Formula, Symmetry, Case, Theory, Result
CoSnCl6, R-3, -, PBEsol, bulk modulus B 30 GPa
Sn2In2STe4, P-3m1, -, rVV10, ΔEf -0.3 eV atom⁻¹
BeZnSn2N4, I-4, on the lattice of BeZnGe2N4, optPBE-vdW, theoretical band gap Eg 1.0 eV
KNaAg2Se2, P-3m1, -, WC, mean atomic volume 24 Å^3/atom